transition-state theory with Eckart tunneling on ωB97M-V//ωB97X-D3(BJ) (ωB97X-V for some structures) run on the gas-phase protolysis WCl6 + CH3SH → W(CH3S)Cl5 + HCl (remark: this method missed its lab check on rates) finished: log10(k_∞/k_coll) at 100 °C = -16.5, log10(k_∞/k_coll) at 200 °C = -14.0, log10(k_∞/k_coll) at 300 °C = -12.3, log10(k_∞/k_coll) at 400 °C = -11.1
transition-state theory with Eckart tunneling on ωB97M-V//ωB97X-D3(BJ) (ωB97X-V for some structures) run on vapor-phase conversion of WO(CH3)F3 and Al(CH3)3 into WO(CH3)2F2 and Al(CH3)2F by exchange of ligands (remark: not checked against measurements; overstated, as the saddle lies below the reactants) finished: log10(k_∞/k_coll) at 100 °C = -0.1, log10(k_∞/k_coll) at 200 °C = -1.0, log10(k_∞/k_coll) at 300 °C = -1.8, log10(k_∞/k_coll) at 400 °C = -2.4